Simulation summary

Crystal & Space group & Method & Result \\
\hline
TbTiSi & P4/nmm, #129 & r2SCAN meta-GGA & field gradient Vzz (Ti) -0.98 ×10²¹ V/m²; field gradient's asymmetry (Ti) 0.03; quadrupole coupling size (Ti) 5.86 MHz; highest NQR line (Ti) 1.25 MHz; field gradient Vzz (Si) 0.61 ×10²¹ V/m²; field gradient's asymmetry (Si) 0.00 \\
Sr3Ni4Ga2 & C2/m, #12 & r2SCAN meta-GGA & field gradient Vzz (Ga) 9.80 ×10²¹ V/m²; field gradient's asymmetry (Ga) 0.29; quadrupole coupling size (Ga) 40.5 MHz; highest NQR line (Ga) 20.5 MHz \\